Calculated properties

Formula & Case & Functional & Remark & ΔE_diss(0 K) [eV] \\
\hline
the gas-phase dissociation Te(SiMe3)2 → Te(SiMe3) + SiMe3 & - & ωB97M-V//ωB97X-D3(BJ) & not checked against measurements & 2.98 \\
gas-phase dissociation AlBr3(py) → AlBr2(py) + Br & py: pyridine & PBE0-D3(BJ)//ωB97X-D3(BJ) & not checked against measurements & 4.46 \\
the gas-phase dissociation GaMe2(OSiMe3) → GaMe(OSiMe3) + CH3 & - & r2SCAN-D4//ωB97X-D3(BJ) & not checked against measurements & 2.91 \\
the gas-phase dissociation n-C6H14 → CH3CH2CH2CH2CH2 + CH3 & parent molecule: hexane & CCSD(T)//ωB97X-D3(BJ) & not checked against measurements & 3.78 \\